First-principles data

We ran r2SCAN+rVV10 shifted to the HSE06 gap on C26H18N4 (space group P-1) and found that its theoretical absorption onset energy minus bandgap is 0.08 eV, its direct absorption onset at α = 10 μm⁻¹ is 2.46 eV, its coefficient of direct absorption for 589 nm light is 0.29 per μm and its ideal solar cell efficiency η (thickness L = 0.5 μm, direct absorption) is 14.4 %.
We ran r2SCAN on Sc₂PtCu (space group P4/mmm, tetragonal) and found that its main component V_zz of the EFG tensor at Sc is 1.56 ×10²¹ V/m², its electric field gradient asymmetry η at the scandium nucleus is 0.70, its absolute value of the nuclear quadrupole coupling constant of scandium is 8.28 MHz, its highest Sc NQR frequency is 1.68 MHz, its main component V_zz of the EFG tensor at Cu is -0.88 ×10²¹ V/m² and its electric field gradient asymmetry η at the copper nucleus is 0.00.
When La3Ni2Rh2Ge4 (space group Immm) is calculated with r2SCAN, the electronic DOS at the Fermi energy is 0.63 per eV per atom.
When BiMnO₄ (space group I4₁/a, tetragonal) is calculated with r2SCAN+U, the first-neighbor distance r(Mn–O) is 1.70 Å and the first-neighbor distance r(Bi–O) is 2.40 Å.
When Li6FeH8 (space group Fm-3m) is calculated with r2SCAN, the m*_DOS (electrons) is 1.6 m_e, the electron effective density of states (Nc) at 300 K is 5.2e+19 cm^-3, the energy difference between the first and second conduction bands is 2.23 eV, the hole eff. mass is 5.1 m_e, the hole DOS effective mass is 9.9 m_e and the N_V (300 K) is 7.8e+20 cm^-3.
We ran HSE06 on Hg₃(SO₄)₂(OH)₂·H₂O (space group C2/c, monoclinic) and found that its theoretical minimum vertical gap between the valence and conduction bands is 3.68 eV, its theoretical energy gap including spin-orbit interaction is 3.53 eV and its theoretical lowest direct energy gap with spin–orbit effects is 3.60 eV.
We ran HSE06 on Ca₅Sn₃O (space group I4/mcm, tetragonal) and found that its theoretical band gap is 0.00 eV.
We ran r2SCAN on Pt₇GaGe₂Bi₂ (space group I4/mmm, tetragonal) and found that its Bader volume averaged over Pt sites is 20.3 Å3, its Bader volume averaged over Ga sites is 10.6 Å3, its Bader volume averaged over Ge sites is 16.8 Å3 and its Bader volume averaged over Bi sites is 23.8 Å3.